{"formula": "FrRb₂Au₃", "sg": "P4/mmm", "case": "neutral Au monovacancy (V_{Au}) (next to 6 Au and 8 Rb), 24-atom cell", "xc": "r2SCAN", "mean outward NN displacement Δr around the defect [Å]": 0.054, "maximum host-atom displacement Δr_max [Å]": 0.136}
{"formula": "Si4C", "sg": "Imm2", "case": "neutral Si vacancy (site 3 of 5), 30-atom cell", "xc": "r2SCAN", "mean outward NN displacement Δr around the defect [Å]": -0.249, "maximum host-atom displacement Δr_max [Å]": 0.443}
{"formula": "ZrRuAu₂", "sg": "P4/mmm", "case": "neutral Au-on-Zr antisite (Au_{Zr}), 32-atom cell", "xc": "r2SCAN", "mean outward NN displacement Δr around the defect [Å]": 0.012, "maximum host-atom displacement Δr_max [Å]": 0.045}
{"formula": "Mg₃Zn₅O₈", "sg": "R3m", "case": "neutral O monovacancy (V_{O}) (site 3 of 8), 48-atom cell", "xc": "r2SCAN", "mean outward NN displacement Δr around the defect [Å]": 0.015, "maximum host-atom displacement Δr_max [Å]": 0.026}